First-principles data

orthorhombic Ta3SiTe6 in Pnma, no. 62 was studied in r2SCAN+rVV10, where its magnetization M equals 0.00 μ_B/atom.

Within vdW-DF3-opt2, monoclinic Pb3Sn3Se5S in Cm, no. 8 is found to have a magnetization M of 0.00 μ_B/atom.

monoclinic Si39C41 in Cm, no. 8 was studied in HSE06, where its magnetization M equals 0.00 μ_B/atom.

Sr4HfTi3O12 in P4/mnc was studied in HSE06, where its magnetization M equals 0.00 μ_B/atom.